First-principles data

Q: What does LC-ωPBE give for orthorhombic Al₂Se₃SrTe (Aem2, orthorhombic) (remark: doubtful: it includes the strain energy of another functional's geometry)?
A: The enthalpy of mixing ΔH_mix from the P4/nbm end members SrAl₂Te₄ and SrAl₂Se₄ is 16.79 meV atom⁻¹.